Calculated properties

formula & symmetry & case & functional & remark & result \\
\hline
H2/Mo(321) adsorption system & - & - & r²SCAN+rVV10//rev-vdW-DF2 & the same calculation in rev-vdW-DF2 missed its lab check & adsorption energy (negative if bound) -0.57 eV \\
Rh(111) (clean surface) & - & surface Rh atom (bonded to 9 Rh, and to Al of the adsorbate; level with the adsorbate-free surface's top heavy atom) beside intact adsorbed AlHMe2, coverage 1.01 per nm² & r²SCAN on r²SCAN+rVV10 geometries & at best metastable, as a reacted form is lower & Bader charge of Rh (ground state) -0.42 e; Bader charge of Rh (with the core hole, counting its charge) -0.46 e \\
F-43m InP host with oxygen incorporated at 3.7% of the phosphorus lattice positions (7.3×10²⁰ cm⁻³) & - & periodic array of neutral dopants, at the undoped r2SCAN+rVV10 lattice, no spin-orbit coupling & DFT-r2SCAN & not checked against measurements; its carriers are neither clearly free nor bound; the conduction band edge is ill-defined & shift on doping of the lowest level into which the conduction band edge splits -1.051 eV; spectral weight of the lowest level into which the conduction band edge splits 36 %; shift on doping of the second-lowest level into which the conduction band edge splits 0.326 eV; spectral weight of the second-lowest level into which the conduction band edge splits 59 % \\
H-for-Se substitution in a freestanding 1T-phase PtSe2 monolayer & - & - & r²SCAN+rVV10 & depends on the cell's size; not checked against measurements & formation energy when neutral (from H2 gas and solid Se) 1.94 eV \\
tetragonal MoBe12 intermetallic & I4/mmm, no. 139 & r2SCAN structure & DFT-HSE06 & - & product ρλ of resistivity and mean free path (constant mean free path, along a) 27.3 ×10⁻¹⁶ Ω m²; product ρλ of resistivity and mean free path (constant mean free path, along c) 17.5 ×10⁻¹⁶ Ω m²; product ρλ of resistivity and mean free path (constant mean free path, from the conductivity's mean over directions) 23.0 ×10⁻¹⁶ Ω m² \\
Ti(NH)F4(a) → Ti(NH)F3(a) + F(a) on TiN(100)-N/Ti & - & - & rev-vdW-DF2 & - & Ti-F distance in the transition state (breaking bond) 3.63 Å; magnitude of the transition state's imaginary frequency (rigid slab) 119 cm-1; net Bader charge on the adsorbate in the transition state -1.59 e; zero-point correction to the forward barrier -0.01 eV \\
rutile stannic oxide & P42/mnm, no. 136 & Fe atom occupying a Sn lattice site, charge +1, spin 3/2, about D2h symmetry, nucleus: Sn with 6 O at 2.06 to 2.09 Å, 5.86 Å from the atom with the most spin, mean of 4 alike & DFT-HSE06 & the ground state is unsure; the isotropic part lacks core polarization & isotropic ¹¹⁹Sn hyperfine coupling a -2.35 MHz; axial ¹¹⁹Sn hyperfine coupling b (A∥ = a + 2b) -0.35 MHz \\
gas-phase ion-pair formation e⁻ + SnMe3(SMe) → SnMe3⁺ + SMe⁻ + e⁻ & - & - & PBE0-D3(BJ)//ωB97X-D3(BJ) & not checked against measurements & thermochemical threshold energy at 0 K 7.63 eV \\